Calculated properties

* α-cristobalite SiO2(101) with 4.9 single silanols per nm², etch step (*O)3SiF + CF4(g) → (*O)2SiF2 + *OCF3 (CF4 breaking the Si-O back bond), 1.63 nm² cell: r²SCAN+rVV10 r(Si–F) (newly formed bond, product) 1.56 angstrom, r(O–C) (newly formed bond, product) 1.35 angstrom